DFT results

r2SCAN+rVV10 predicts that ordered Si0.25Ge0.75 (R3m) (biaxial ε∥ = -3%, (0001) plane) has an energy relative to the unstrained structure of 26.07 meV/atom and a mean biaxial stress (tension positive) of -6.710 GPa.

r2SCAN+SOC predicts that Cs2ZnF5 (P4/mmm) (+2% equibiaxial strain in (001), other strain components zero) has an energy relative to the unstrained structure of 2.319 meV/atom and a mean biaxial stress (tension positive) of 0.817 GPa.

PBEsol predicts that Pb6S3SeTe2 (C2/m) (+5.4% [010]/[100] shear strain) has an energy relative to the unstrained structure of 14.12 meV/atom and a shear stress σs of 2.936 GPa.

r²SCAN gives LaCu2InO4 (P-3m1) (biaxial ε∥ = -1.5%, (0001) plane) an energy relative to the unstrained structure of 3.563 meV/atom and a mean biaxial stress (tension positive) of -2.409 GPa.

LDA gives ordered ZnS0.25Se0.5Te0.25 (I-42m) (-3% [001] uniaxial strain, lateral dimensions fixed) an energy relative to the unstrained structure of 6.139 meV/atom and a tension-positive uniaxial stress of -2.985 GPa.

PBEsol gives MgCdZn4Se2Te4 (C222) (+1.2% [100]/[010] shear strain) an energy relative to the unstrained structure of 0.302 meV/atom and a shear stress σs of 0.289 GPa.

PBEsol predicts that ordered ZnGePSb0.5As0.5 (P1) (biaxial ε∥ = +1.6%, (001) plane) has an energy relative to the unstrained structure of 3.692 meV/atom and a mean biaxial stress (tension positive) of 1.628 GPa.

PBEsol predicts that MgCdZn2S4 (I-42m) (-0.75% uniaxial strain along [110]) has an energy relative to the unstrained structure of 0.269 meV/atom and a tension-positive uniaxial stress of -0.540 GPa.

r²SCAN predicts that Zn3Al2S5Se (R3) (biaxial ε∥ = -1.5%, (0001) plane) has an energy relative to the unstrained structure of 3.206 meV/atom and a mean biaxial stress (tension positive) of -1.654 GPa.

r²SCAN gives ordered Cd0.5Hg0.5S0.5Te0.5 (Cm) (+3.6% [010]/[001] shear strain) an energy relative to the unstrained structure of 1.877 meV/atom and a shear stress σs of 0.559 GPa.

SevenNet-l3i5 (machine-learned potential) predicts that Ba2MgIn3 (Cm) (biaxial ε∥ = +0.75%, (001) plane) has an energy relative to the unstrained structure of 0.566 meV/atom and a mean biaxial stress (tension positive) of 0.360 GPa.

r²SCAN predicts that B2NP (Pmn21) (+5.4% shear strain between [100] and [010]) has an energy relative to the unstrained structure of 16.59 meV/atom and a shear stress σs of 11.28 GPa.

r2SCAN+D4 predicts that monoclinic Ga2O3 (biaxial ε∥ = +2.4%, (100) plane) has an energy relative to the unstrained structure of 9.265 meV/atom and a mean biaxial stress (tension positive) of 5.855 GPa.

PET-MAD-S 1.6 (machine-learned potential) gives C49 HfGe2 (biaxial ε∥ = +1.5%, (001) plane) an energy relative to the unstrained structure of 4.344 meV/atom and a mean biaxial stress (tension positive) of 2.598 GPa.

AM05 predicts that Mg2ZnO3 (I4/mmm) (+2.4% [110] uniaxial strain) has an energy relative to the unstrained structure of 3.408 meV/atom and a tension-positive uniaxial stress of 4.724 GPa.

r²SCAN predicts that ordered Hg0.4Zn0.6Se0.8Te0.2 (R3m) (biaxial ε∥ = -0.5%, (0001) plane) has an energy relative to the unstrained structure of 0.402 meV/atom and a mean biaxial stress (tension positive) of -0.487 GPa.